Formula & Symmetry & Case & Method & Remark & Result \\
\hline
CaSn$_{2}$O$_{3}$ & Pnma, orthorhombic & holes & r2SCAN + spin-orbit coupling & - & absolute Seebeck coefficient S(T = 900 K) at doping level N = 1e+18 cm⁻³ 734 μV K⁻¹; absolute Seebeck coefficient S(T = 900 K) at doping level N = 1e+19 cm⁻³ 536 μV K⁻¹; absolute Seebeck coefficient S(T = 900 K) at doping level N = 1e+20 cm⁻³ 338 μV K⁻¹; absolute Seebeck coefficient S(T = 900 K) at doping level N = 1e+21 cm⁻³ 148 μV K⁻¹ \\
CaLaMgNbO$_{6}$ & Cm, monoclinic & - & r2SCAN & signs depend on the cell's orientation & r$_{13}$ -2.12 pm/V; r$_{31}$ 0.96 pm/V; r$_{11}$ -0.80 pm/V; r$_{53}$ 0.01 pm/V \\